First-principles data

compound & symmetry & system & theory & result \\
\hline
ZnFe9 & R-3m & (0001) surface plane & r²SCAN & work function φ 4.34 eV \\
CdLi4Ge2TeSe6 & Cc & - & HSE06 & computed Eg^dir 2.84 eV; computed band gap with SOC 2.58 eV \\
VNa3O4 & Pmn2_1 & - & r²SCAN & total magnetic moment per atom 0.00 μ_B/atom \\
RuLaGe & P4/nmm & - & r²SCAN & formation energy from the elements -0.74 eV per atom \\